DFT results

orthorhombic Mn₂CaNP [Cmcm] by PBEsol+DMFT → long-time d-shell moment in the paramagnet (maximum over sites) 2.226 Bohr magnetons, maximum short-time (τ = 0) d-shell moment 2.844 Bohr magnetons
IrNi6Ag [Fmmm] by PBEsol+DMFT → long-time d-shell moment in the paramagnet (maximum over sites) 0.331 Bohr magnetons, maximum short-time (τ = 0) d-shell moment 1.048 Bohr magnetons, quasiparticle mass renormalisation 1.996
hexagonal nickel indium antimonide (Ni₆InSb) [P6̄m2], neutral antisite In on the Ni sublattice (site 1 of 2), simulation box of 24 atoms by PBEsol+DMFT → long-time d-shell moment in the paramagnet (maximum over sites) 0.104 Bohr magnetons, maximum short-time (τ = 0) d-shell moment 0.984 Bohr magnetons
tetragonal intermetallic TiAu₄ [I4/m] by PBEsol+DMFT → long-time d-shell moment in the paramagnet (maximum over sites) 0.353 Bohr magnetons, maximum short-time (τ = 0) d-shell moment 1.686 Bohr magnetons
orthorhombic intermetallic Ta₅Ru [Cmmm] by PBEsol+DMFT → long-time d-shell moment in the paramagnet (maximum over sites) 0.000 Bohr magnetons, maximum short-time (τ = 0) d-shell moment 1.514 Bohr magnetons, quasiparticle mass renormalisation 1.013
VGeO4 [I41md] by PBEsol+DMFT → long-time d-shell moment in the paramagnet (maximum over sites) 1.008 Bohr magnetons, maximum short-time (τ = 0) d-shell moment 1.546 Bohr magnetons
tetragonal VTaSi₂As₂ [P4mm], W substituting for vanadium, site fraction 1/4 by PBEsol+DMFT → long-time d-shell moment in the paramagnet (maximum over sites) 0.144 Bohr magnetons, maximum short-time (τ = 0) d-shell moment 1.797 Bohr magnetons
monoclinic titanium vanadium selenide (TiV₂Se₆) [C2/m] by PBEsol+DMFT → long-time d-shell moment in the paramagnet (maximum over sites) 0.812 Bohr magnetons, maximum short-time (τ = 0) d-shell moment 1.978 Bohr magnetons, quasiparticle mass renormalisation 1.747
tetragonal cobalt selenide (Co₉Se₈) [I4/mmm], neutral Se vacancy (5-fold site), simulation box of 34 atoms by PBEsol+DMFT → long-time d-shell moment in the paramagnet (maximum over sites) 0.828 Bohr magnetons, maximum short-time (τ = 0) d-shell moment 1.609 Bohr magnetons
LaNiO3 [R-3c], Sc substituting for Ni, 12.5% Sc by PBEsol+DMFT → long-time d-shell moment in the paramagnet (maximum over sites) 1.140 Bohr magnetons, maximum short-time (τ = 0) d-shell moment 1.550 Bohr magnetons
tetragonal titanium vanadium molybdenum oxide (TiVMo₂O₁₀) [P4], W substituting for Mo, site fraction 1/4 by PBEsol+DMFT → long-time d-shell moment in the paramagnet (maximum over sites) 0.956 Bohr magnetons, maximum short-time (τ = 0) d-shell moment 1.612 Bohr magnetons
Ba3SrNi2O8 [Amm2] by PBEsol+DMFT → long-time d-shell moment in the paramagnet (maximum over sites) 0.150 Bohr magnetons, maximum short-time (τ = 0) d-shell moment 1.226 Bohr magnetons